DFT results

Within r2SCAN, Al_In + H near the interface of amorphous Al2O3 on amorphous In3GaZn2O8 (0.1 Å into the amorphous Al2O3 from interface 1) (remark: one site in one model; includes a wider rearrangement of the stack; not checked against measurements) is found to have a binding energy (positive if bound) relative to interstitial H 5.3 Å into the amorphous In3GaZn2O8, Fermi level at the VBM of amorphous In3GaZn2O8 of -0.34 eV, an energy to release H to an interstitial site 5.3 Å into amorphous In3GaZn2O8, Fermi level at mid-gap of amorphous In3GaZn2O8 of -0.25 eV and a binding energy relative to interstitial H 5.3 Å into amorphous In3GaZn2O8, bound positive, Fermi level at the amorphous In3GaZn2O8 conduction band edge of -0.25 eV.